monoclinic HfO2(-111) hydroxylated to 2.3 bridged and 2.3 terminal OH groups/nm², surface Hf atom (bonded to 6 O, and to N of the adsorbate; 1.5 Å below the adsorbate-free surface's top heavy atom) beside intact adsorbed trimethyl(pyrrolidino)silane, 0.76 nm⁻² coverage / HSE06 ΔSCF on r²SCAN+rVV10 geometries (remark: its lab check passed, but had no case like this; its calibration, in a metal, may not carry over; less sure for a transition metal in a compound) / core-level Hf 4f7/2 binding energy (from the vacuum level of the adsorbate-free surface, calibrated to one measured line): 21.55 eV
α-cristobalite SiO2(101) with 4.9 Q³ silanols/nm², Hf atom (in C2H7HfO3Zn; bonded to 3 O, and to 2 O of the surface) of the adsorbed product of the step Hf-O-H* + ZnEt2 → Hf-O-ZnEt* + C2H6 (earlier: HfCl4 binds at O-H and loses Cl as HCl, then H2O replaces the grafted group's Cl with OH, releasing HCl (three times)), 0.61 nm⁻² coverage / PBEsol ΔSCF on r²SCAN+rVV10 geometries (remark: its lab check passed, but had no case like this; its calibration, in a metal, may not carry over; the product may have lower forms; less sure for a transition metal in a compound) / core-level Hf 4f7/2 binding energy (from the vacuum level of the adsorbate-free surface, calibrated to one measured line): 22.25 eV
adsorbate-free W(110), Hf atom (bonded to 4 N) of intact adsorbed Hf(NMe2)4, 0.88 nm⁻² coverage / PBEsol ΔSCF on r²SCAN+rVV10 geometries (remark: its lab check passed, but had no case like this; its calibration, in a metal, may not carry over; at best metastable, as a reacted form is lower; less sure for a transition metal in a compound) / core-level Hf 4f7/2 binding energy (from the Fermi level, calibrated to one measured line): 14.83 eV
bare hexagonal La2O3(0001) surface, Hf atom (in Cl3Hf; bonded to 3 Cl, and to 2 O of the surface) of the adsorbed product of the step HfCl4 → HfCl3* + Cl*, 0.83 nm⁻² coverage / r²SCAN ΔSCF on r²SCAN+rVV10 geometries (remark: its lab check passed, but had no case like this; its calibration, in a metal, may not carry over; the product may have lower forms; a little less sure, as it converged slowly; less sure for a transition metal in a compound) / core-level Hf 4f7/2 binding energy (from the vacuum level of the adsorbate-free surface, calibrated to one measured line): 20.80 eV
non-crystalline Si3N4 functionalized with NH2 at 4.3 groups/nm² and NH at 4.3 groups/nm², Hf atom (bonded to 4 Br, and to 2 N of the surface) of intact adsorbed HfBr4, 0.86 nm⁻² coverage / PBEsol ΔSCF on r²SCAN+rVV10 geometries (remark: its lab check passed, but had no case like this; one small patch, and a learned potential made the glass; the surface is metastable, as it has a lower form; its calibration, in a metal, may not carry over; at best metastable, as a reacted form is lower; less sure, as electrons probably drifted into a level that the hole pulls down; less sure for a transition metal in a compound) / core-level Hf 4f7/2 binding energy (from the vacuum level of the adsorbate-free surface, calibrated to one measured line): 20.70 eV